Computed values

| Crystal | Case | Functional | min. d(N–Ir), adsorbate N to surface Ir [angstrom] |
|---|---|---|---|
| NH3 adsorbed on bare Ir(111) | coverage 0.98 per nm², intact | vdW-DF2 | 2.24 |